Calculated properties

Task: estimate the PBEsol result for a neutral N vacancy defect in NiFeCs2C6N6 (Fm-3m, No. 225) (32-atom supercell).
Answer: net spin moment of the cell 3 μB and largest spin moment on one atom 1.509 μB

Task: estimate the r²SCAN result for a neutral As vacancy (next to 4 Al) in InAl3P2As2 (Amm2) (32-atom cell).
Answer: net spin moment of the cell 0.999 μB and largest spin moment on one atom 0.077 μB

Task: estimate the OFR2 result for Au substituting for In (site 2 of 2) in gamma-InSe (R3m) (25% Au).
Answer: net spin moment of the cell 0.001 μB and largest spin moment on one atom 0.000 μB

Q: What does r2SCAN+rVV10 give for a Te-for-Al substitution in aluminum nitride (F-43m, No. 216) (substituted fraction x = 1/27) (remark: doubtful)?
A: The net spin moment of the cell is 0.335 μB and the largest spin moment on one atom is 0.035 μB.

Q: What does BEEF-vdW give for a Cd-for-Ti substitution in antiferrodistortive strontium titanate (substituted fraction x = 1/8) (remark: doubtful)?
A: The net spin moment of the cell is 0.432 μB and the largest spin moment on one atom is 0.030 μB.

Task: estimate the r2SCAN+rVV10 result for a neutral Ge vacancy defect (site 1 of 2) in ZnKRbGe (Amm2, No. 38) (32-atom supercell) (remark: doubtful: the moment doesn't fit the electron count, so bands are partly filled on this k-mesh).
Answer: net spin moment of the cell 0.750 μB and largest spin moment on one atom 0.036 μB

Task: estimate the HISS result for a P-for-O substitution (site 1 of 3) in La438 (Fmmm, No. 69) (substituted fraction x = 1/16) (remark: doubtful: the cells may be in different spin or electronic states, so their differences needn't come from the stated change).
Answer: net spin moment of the cell 3 μB

Task: estimate the rVV10 result for a neutral Ga vacancy defect (site 6 of 6) in Ga6Se5S (P3m1, No. 156) (36-atom supercell) (remark: doubtful).
Answer: net spin moment of the cell 0.096 μB and largest spin moment on one atom 0.006 μB

Q: What does PBEsol give for a neutral In vacancy (next to 3 As and 1 P) in In2Ga2PAs3 (Pm) (32-atom cell) (remark: doubtful)?
A: The net spin moment of the cell is 0.168 μB and the largest spin moment on one atom is 0.019 μB.

Q: What does r²SCAN give for a Sb-for-Pb substitution in MnPbMg2O6 (R3, No. 146) (substituted fraction x = 1/4)?
A: The net spin moment of the cell is 13 μB and the largest spin moment on one atom is 2.918 μB.

Task: estimate the EV93 result for a neutral N vacancy defect in CdKN3O6 (R3, No. 146) (33-atom supercell).
Answer: net spin moment of the cell 1.008 μB and largest spin moment on one atom 0.423 μB

Q: What does LDA give for a neutral Mn vacancy (site 1 of 2) in ZnMn2SnO6 (R3) (40-atom cell)?
A: The net spin moment of the cell is 25 μB and the largest spin moment on one atom is 4.235 μB.

Q: What does r²SCAN give for W substituting for Mg in Mg2C3 (C2/m) (1 in 16)?
A: The net spin moment of the cell is 2 μB.

Q: What does BLYP give for a neutral N vacancy defect (3-fold site) in NaHCN2 (Pbcm, No. 57) (40-atom supercell)?
A: The net spin moment of the cell is 0.998 μB and the largest spin moment on one atom is 0.265 μB.

Q: What does r2SCAN+rVV10 give for Mo substituting for Cd in cinnabar-type CdTe (P3121) (1 in 12)?
A: The net spin moment of the cell is 2 μB and the largest spin moment on one atom is 1.822 μB.

Task: estimate the mTASK result for a neutral P-on-In antisite defect (site 2 of 3) in AlInPSb (Pmm2, No. 25) (24-atom supercell).
Answer: net spin moment of the cell 0.000 μB and largest spin moment on one atom 0.002 μB